First-principles data

formula	space group	case	functional	remark	result
Ag6Au	R-3m	at 7.5 GPa	OFR2	-	N(E) within ~0.2 eV of EF 0.264 states/eV per atom
L10 PtCo	P4/mmm	(001) biaxial strain, ε = -1.5%	OFR2	doubtful	E_strain 8.155 meV per atom
GaYB2O6	R-3	-	DFT-r2SCAN	-	hole conductivity effective mass (directional harmonic mean) 2.191 m0
NbSc2Mg2	I4/mmm	-	PET-MAD-S 1.6 (machine-learned potential)	-	second-order elastic constant C44 45.70 GPa; polycrystalline Poisson's ratio ν (Hill average) 0.297; longitudinal acoustic velocity (polycrystalline average) 5.038 km s⁻¹; transverse wave speed cT in a polycrystalline solid 2.709 km s⁻¹; Debye temperature (elastic) 320.3 K